DFT results

interstitial O at the Σ5 (310)[001] symmetric tilt grain boundary in rock-salt TiN (one solute atom per 0.57 nm²) was studied in DFT-PBEsol (remark: not checked against measurements), where its E_seg,min (bulk interstitial reference in TiN, negative = bound) equals -4.60 eV.